Simulation summary

compound	symmetry	system	theory	remark	result	observed
Pb$_{3}$MgS$_{2}$Se$_{2}$	R$\bar{3}$m	-	r2SCAN	-	length of lattice vector a 4.142 angstrom; c-axis length 41.52 angstrom; calculated density 7.008 g/cm3; mean nearest-neighbour (NN) spacing 2.920 angstrom	-
Eu$_{4}$SSe$_{2}$Te	Cmmm	-	PBEsol	-	N(E) within ~0.2 eV of E$_{F}$ 1.722 states/eV per atom; electron spin polarization in an energy window around E$_{F}$ 93.94 %; modulus of rigidity (Hill average) 34.82 GPa; E$_{VRH}$ 84.53 GPa; highest spin magnetic moment among all atomic sites 6.773 μB; Poisson's ratio (Voigt–Reuss–Hill average) 0.214	-
Sc$_{2}$MgN	R$\bar{3}$m	-	MACE-MPA-0 (machine-learned potential)	-	V/N 18 Å^3/atom	-
Fe6ZnSi	P4/mmm	-	r2SCAN	doubtful: it relaxed to a cell whose proportions differ from the given one's by over 8%	bulk elastic modulus 176 GPa	-
HfZrC	Pmn21	-	optB86b-vdW	-	V/N 17 Å^3/atom	-
Ga$_{4}$Ti$_{2}$Zr	I4/mmm	-	PBEsol	-	N(E) within ~0.2 eV of E$_{F}$ 0.698 states/eV per atom	-
CuPt$_{5}$Mg$_{2}$	I4/mmm	-	PBEsol	without LO-TO splitting	highest Γ-point phonon frequency 308 cm^-1	-
PdCr$_{4}$	Fmmm	-	PET-OMat-S (machine-learned potential)	-	V/N 12 Å^3/atom	-
Sc$_{4}$CaSrO$_{8}$	F$\bar{4}$3m	-	AM05	-	directional harmonic mean hole mass ⟨1/m$_{h}$*⟩⁻¹ 1.568 m_0	-
ZnIrPt$_{2}$	Cmmm	-	HSE12s	-	N(E) within ~0.2 eV of E$_{F}$ 0.522 states/eV per atom; average electron speed at the Fermi level 6.784 10⁵ m/s	-
BaF$_{2}$	P6$_{3}$/mmc	-	PBEsol	-	formation enthalpy -3.8 eV atom⁻¹	BaF2 (Fm-3m): formation enthalpy = -1207.1 kJ/mol (298 K)
MgCd$_{4}$S$_{4}$Se	R3m	(11$\bar{2}$0) biaxial strain, ε = +0.8%	HSE06	-	calculated VBM–CBM gap 1.8 eV	-